First-principles data

formula  space group  system  functional  result
antiperovskite Fe3SnN  -  -  r2SCAN  elastic constant C11 289 GPa; elastic constant C12 72.2 GPa; elastic constant C44 65.6 GPa
tetragonal VNi2Pd  I4/mmm, No. 139  -  r2SCAN  V 3d partial density of states at the Fermi level per eV per V atom 1.26; Ni 3d partial density of states at the Fermi level per eV per Ni atom 0.46; Pd 4d partial density of states at the Fermi level per eV per Pd atom 0.25
rhombohedral Pd12Au6Sn  R-3, No. 148  -  r2SCAN  main component V_zz of the EFG tensor at Sn -0.42 ×10²¹ V/m²; EFG asymmetry parameter η at the Sn site 0.00
Ca2Ga2O2Se3  P-3m1  -  r²SCAN+rVV10  m_e* (∥ ab) 0.15 m_e; effective mass of electrons along the crystallographic c axis 0.94 m_e
orthorhombic Sr2IrGe  Amm2, No. 38  -  r2SCAN  R(450 nm) 50 %; R(550 nm) 47 %; R(633 nm) 53 %; R(650 nm) 52 %
KPbMgCl6  P-31c  -  r²SCAN+rVV10  mean K Bader volume 21.6 Å3; mean Pb Bader volume 20.3 Å3; mean Mg Bader volume 5.5 Å3; mean Cl Bader volume 34.6 Å3
monoclinic TaF5 (tantalum(V) fluoride)  C2/m, No. 12  -  r²SCAN+rVV10 shifted to the HSE06 gap  principal refractive index at 589 nm (28° from a) 1.56; n_b(589 nm) 1.57; principal index of refraction at λ = 589 nm with vibration direction 37° from c 1.62
orthorhombic Nb3Mn2Al3  Immm, No. 71  -  r2SCAN  E_f -0.3 eV atom⁻¹
Sc3RhIn3Ge2  P-62m  -  r2SCAN  average Sc Bader charge 1.52 e; average Rh Bader charge -1.46 e; average In Bader charge 0.00 e; average Ge Bader charge -1.54 e
NaRa2ReO6  Fm-3m  -  r2SCAN  atomic volume 15 Å^3/atom
rhombohedral RbTl(SO4)2  R32, No. 155  -  r2SCAN  average Rb Bader charge 0.92 e; average Tl Bader charge 1.86 e; average S Bader charge 4.06 e; average O Bader charge -1.36 e
orthorhombic Y3Mg2RhIr2Zn  Amm2, No. 38  193Ir Mössbauer spectrum  r2SCAN  Ir isomer shift relative to Ir metal 2.21 mm/s
monoclinic Ba12Pt5Au  C2/m, No. 12  -  r²SCAN+rVV10  Ba 5p orbital occupancy per atom 6.0; occupied Ba 5p band centre relative to E_F -14.22 eV; Pt 5d orbital occupancy per atom 9.5; occupied Pt 5d band centre relative to E_F -3.03 eV; Au 5d orbital occupancy per atom 9.8; occupied Au 5d band centre relative to E_F -4.97 eV
tetragonal ScNiRh4In2  P4/mmm, No. 123  -  r2SCAN  mean Sc Bader volume 9.7 Å3; mean Ni Bader volume 11.7 Å3; mean Rh Bader volume 18.1 Å3; mean In Bader volume 14.8 Å3
orthorhombic Ce3Pt3InSn2  Amm2, No. 38  -  r2SCAN  bare plasma frequency ω_pl 1.67 eV; √⟨v_F²⟩ 1.85 ×10⁵ m/s; interconnect figure of merit ρλ 41.8 ×10⁻¹⁶ Ω m²; plasma frequency along the direction where it is lowest 1.11 eV; ħω_p (max) 2.29 eV; figure of merit ρλ along the optimal transport axis 24.2 ×10⁻¹⁶ Ω m²
Fr3LaF6  C2/m  -  r2SCAN  average Fr Bader charge 0.93 e; average La Bader charge 2.31 e; average F Bader charge -0.85 e